Calculated properties

crystal, functional, remark, result
TiN(100) (Fm-3m)/SnF3(100) (Fm-3m) stack, r2SCAN+rVV10 with HSE06 band edges, this method failed a lab check: a barrier's change between two metals on one substrate, electron injection barrier 1.73 eV; hole injection barrier 2.24 eV
NaCl(100) (Fm-3m)/ZnCl2(010) (Pna2_1) junction, r2SCAN+rVV10, -, work of separation 0.271 J/m2; minimum distance across the interface d_min 2.30 Å; interface dipole -1.33 eV
I4/mmm NbGa3(001) on Pm-3m SrTiO3(100), r2SCAN+rVV10 with HSE06 band edges, this method failed a lab check: a barrier's change between two metals on one substrate, electron injection barrier 0.460 eV; hole injection barrier 2.88 eV
LiBr(100) (Fm-3m) deposited on NaBr(100) (Fm-3m), r2SCAN+rVV10 with HSE06 band edges, -, valence band offset of LiBr with respect to NaBr 0.0911 eV; conduction band offset of LiBr with respect to NaBr 0.887 eV
Ge2ON2(100) (Cmc2_1)/Li2PdO2(011) (Immm) junction, r2SCAN+rVV10, -, work of separation 1.13 J/m2; minimum distance across the interface d_min 1.83 Å; interface dipole 4.36 eV
F-43m ZnS(110) on Pmc21 AlInN2(100) [wurtzite (11-20)], r2SCAN+rVV10 with HSE06 band edges, -, valence band offset of ZnS with respect to AlInN2 0.101 eV; conduction band offset of ZnS with respect to AlInN2 0.990 eV
ScAl3(110) (Pm-3m)/BeS(110) (F-43m) stack, r2SCAN+rVV10 with HSE06 band edges, this method failed a lab check: a barrier's change between two metals on one substrate, electron injection barrier 1.36 eV; hole injection barrier 2.72 eV
1L phosphorene/ZrSiSe, r2SCAN+rVV10 with HSE06 band edges, "this method failed a lab check: a barrier's change between two contacts, against spectra", electron injection barrier 0.950 eV; hole injection barrier 0.567 eV